Compound, Symmetry, System, Functional, Remark, Result
MgPb6S7, P-1, "antimony-for-sulfur substitution (Sb_{S}) (site 4 of 4), on 1 of 14 sublattice sites", r²SCAN+rVV10+SOC, doubtful: it includes the strain energy of another functional's geometry, substitution energy 2.61 eV
Ga5P2As2Sb, C2, -, N12-SX, -, theoretical widest band gap in the vicinity of the Fermi level 1.787 eV; theoretical electronic gap between occupied and empty levels 1.787 eV